Simulation summary

Within r²SCAN, a two-dimensional (2D) nanosheet of PbSnO2 [#11] (1 layer) is found to have an ionization potential of 4.86 eV.

alpha-cristobalite-like CO2 was studied in HSE06@PBE, where its theoretical widest gap near the Fermi level equals 9.020 eV and its theoretical gap between filled and empty levels equals 9.020 eV.

CdZnTe2 [#115] was studied in PBEsol, where its lattice constant a equals 4.425 Å and its lattice constant c equals 6.314 Å.

Within PBE, Cu substituting for Mg in Mg3NH3 [Pm-3m] (1 in 12) is found to have a theoretical widest gap near the Fermi level of 1.470 eV and a theoretical gap between filled and empty levels of 0.726 eV.